Simulation summary

InS (indium monosulfide), 2D sheet, uniaxial Δa/a_0 = -2.4%, with a the shortest lattice vector by PBEsol -> mean nearest-neighbour distance 2.506 Å, distance between the outermost atomic planes 5.185 Å, shortest S–neighbor distance in the first coordination shell 2.506 Å, longest S bond length in the first coordination shell 2.516 Å, in-plane strain perpendicular to the loading direction 0.750 %
orthorhombic ordered Mo0.75W0.25Se2 (Pmm2), (010) in-plane biaxial strain of +1.5%, no out-of-plane cell relaxation by PBE+D3(BJ) -> mean nearest-neighbour distance 2.538 Å, shortest Se–neighbor distance in the first coordination shell 2.536 Å, longest Se bond length in the first coordination shell 2.543 Å
orthorhombic ordered In0.8Al0.2Sb (Imm2), strained +1.12% in shear between [100] and [001] by PBEsol -> mean nearest-neighbour distance 2.759 Å, shortest Al–neighbor distance in the first coordination shell 2.673 Å, longest Al bond length in the first coordination shell 2.717 Å
tetragonal Mg4AlNbO8 (I-4), strained +2.25% in shear between [001] and [100] by PBE -> mean nearest-neighbour distance 1.862 Å, shortest Nb–neighbor distance in the first coordination shell 1.859 Å, longest Nb bond length in the first coordination shell 1.864 Å
orthorhombic ZrSi2 (zirconium disilicide) (Fddd), fixed TaSi2 cell by PBE -> mean nearest-neighbour distance 2.558 Å, mean distance between the zirconium site and the 14 closest atoms 2.879 Å
NbNO (I41md), +2% uniaxial strain along [110], other dimensions held by PBE -> mean nearest-neighbour distance 1.943 Å, shortest Nb–neighbor distance in the first coordination shell 1.919 Å, longest Nb bond length in the first coordination shell 2.100 Å
WTi3Se5TeS2 (P3m1), +1.5% shear strain between [1-100] and [0001] by rVV10 -> mean nearest-neighbour distance 2.561 Å, shortest Ti–neighbor distance in the first coordination shell 2.403 Å, longest Ti bond length in the first coordination shell 2.592 Å
trigonal ordered Ge0.5Si0.5C (P3m1), (11-20) in-plane biaxial strain of +3.6%, no out-of-plane cell relaxation by PBEsol -> mean nearest-neighbour distance 1.953 Å, shortest Ge–neighbor distance in the first coordination shell 1.979 Å, longest Ge bond length in the first coordination shell 2.066 Å